Calculated properties

We ran HSE06 (partly with r²SCAN force constants) + T-matrix and Boltzmann transport on interstitial phosphorus in cubic BAs (charge state +1, free-carrier scattering neglected) (remark: the same calculation in r2SCAN missed its lab check on dopants that give free carriers; from a small supercell, whose images affect the defect strongly) and found that its κL at 300 K with 1 × 10¹⁷ defects/cm³ is 1570 W/m·K, its lattice thermal conductivity κL (300 K, 1e18 defects/cm³) is 1230 W/m·K, its kL (300 K, defect conc. 1e19 cm⁻³) is 450 W/m·K and its lattice thermal conductivity at 300 K for a defect concentration of 1 × 10²⁰ cm⁻³ is 88.3 W/m·K.
We ran CCSD(T)//ωB97X-D3(BJ) on the gas-phase dissociative electron attachment e⁻ + GeMe2(NMe2) → GeMe2⁻ + NMe2 (remark: not checked against measurements) and found that its minimum energy thermochemically required for the reaction at 0 K is 1.55 eV.
We ran r2SCAN on an O vacancy with added N near the interface of amorphous HfO2 on amorphous SiO2 (2.0 Å into the amorphous HfO2 from interface 1) (remark: one site in one model; a metastable level in HSE06; the glass itself may hold the carrier; includes a wider rearrangement of the stack; the same calculation in HSE06 missed its lab check) and found that its defect level (+3/+2) above EV of a-HfO2 is 0.71 eV.
When vanadium diffusion via vacancies in CuAl2 (I4/mcm) (Al sublattice, paired with V_Al, rich limits at the elemental references or the onset of spontaneous vacancy formation, other compounds not considered) is calculated with RPBE on r²SCAN geometries (remark: the same calculation in r2SCAN missed its lab check; an upper bound; diffusion in real samples may be far faster), the activation energy of diffusion with equilibrium vacancies, Cu-rich is 1.70 eV and the activation energy of diffusion with equilibrium vacancies, Al-rich is 1.93 eV.
When the dissociation of adsorbed HCOOH into adsorbed CHOH and O on CH3-precovered Ru(0001) (5.9 CH3 per nm²) (in-plane cell area 1.02 nm²) is calculated with harmonic transition-state theory on optB88-vdW//rev-vdW-DF2 (remark: the same calculation in rev-vdW-DF2 missed its lab check on clean surfaces' barriers; any barrier to entering the layer is left out), the base-10 logarithm of the reaction probability per incident gas molecule at 300 °C, if not blocked by the layer is -5.6.
We ran PBEsol on Mn at the coincidence interface of Cu(111) with Ta-terminated rock-salt TaN(111) (one solute atom per 0.72 nm², matched at 13:9 surface cells, rotated by 13.9°, TaN strained by -2.3% and -2.3%) (remark: the same calculation in r2SCAN missed its lab check; an idealized interface, with no sites tried inside the TaN; the partner has distorted; the conductor would break within itself first) and found that its solute-induced change in the work of separation per solute atom in the Rice-Wang model, solute on the TaN side after fracture (negative = embrittling) is 0.30 eV.
We ran ωB97M-V//ωB97X-D3(BJ) on the gas-phase dissociation CoCp(CO)(SMe2) → CoCp(SMe2) + CO (remark: not checked against measurements; a ground state's spin is unsure) and found that its D_0 is 0.99 eV.
When Al(iPr-amd)Cl2 adsorbed on Al/Cu-terminated η2-CuAl(001) (axes b < c < a) (iPr-amd: N,N'-diisopropylacetamidinate) is calculated with rev-vdW-DF2 (remark: this method missed its lab check), the ΔE_ads (negative for stable adsorption) is -1.69 eV and the E_f [Al(s)/CH4(g)/NH3(g)/HCl(g)/H2(g) references] is 1.33 eV.